Calculated properties

MACE-MPA-0 (machine-learned potential) gives the Rh-Ni-Al compound RhNi4Al5 in P4/mmm an elastic stiffness coefficient c44 of 112.6 GPa, a Poisson's ratio from the Hill-averaged bulk and shear moduli of 0.307, a polycrystalline P-wave velocity of 6.643 km/s, a vt (polycrystal) of 3.505 km/s and a Debye temperature (elastic) of 505.0 K. LC-ωPBE gives In2Ta2CO7 in P1 (intermediate pair) a calculated maximum gap around the Fermi energy of 7.169 eV, a calculated energy separation between the highest filled and lowest empty states of 7.169 eV, a net spin magnetization integrated over the cell of 2 Bohr magnetons and a max. atomic spin moment ms of 1.123 Bohr magnetons. r²SCAN+rVV10 gives neutral antisite Sn on the Te sublattice (Sn_Te) (next to 2 Mg, 3 Pb and 1 Sn) in magnesium lead tin telluride (MgPb3Sn2Te6) in P-1 (pure-element reservoirs, 36-atom supercell) (remark: doubtful: it includes the strain energy of another functional's geometry) a ΔEf of 2.40 eV. DFT (r2SCAN) gives YCu3Al2 in Cmmm a length of lattice vector a of 5.236 Å, a b lattice parameter of 8.755 Å and a cell parameter along the c axis of 4.100 Å. DFT (PBEsol) predicts that a (110) slab of strontium ruthenium oxide (Sr2Ru3O8) in C2/m (16.2 Å thin film) (remark: doubtful) has a workfunction of 3.71 eV. BEEF-vdW gives Al incorporated on the In sublattice (Al_In) in Sr-Au-In-Sn compound Sr2Au4InSn3 in P-4m2 (substituted fraction x = 1/4) (remark: doubtful: it includes the strain energy of another functional's geometry) an energy of substitution of -0.11 eV. hybrid DFT (HSE06) predicts that a (100) slab of Ta-Pd compound TaPd in P4/nmm (9.8 Å thin film) (remark: doubtful: it includes the strain energy of another functional's geometry) has a surface formation energy of 2.78 J m⁻². r²SCAN+rVV10 gives the Ni-Ag-Sn compound Ni3Ag3Sn2 in R-3m a calculated band gap of 0.00 eV. BEEF-vdW predicts that lanthanum bismuth nitride (La7Bi3N2) in Cmmm (remark: doubtful: it includes the strain energy of another functional's geometry) has a formation energy of -0.96 eV/atom. DFT (r2SCAN) gives cadmium zinc telluride (CdZn2Te3) in Imm2 a formation energy of -0.56 eV/atom. r²SCAN+SOC predicts that the (010) AgGaSTe surface in Cc (12.7 Å thin film) (remark: doubtful: it includes the strain energy of another functional's geometry) has a surface formation energy of 0.32 J m⁻². DFT (PBEsol) predicts that the (100) CaPd2GeSi surface in I4mm (8.4 Å thin film) has a calculated band gap of 0.00 eV.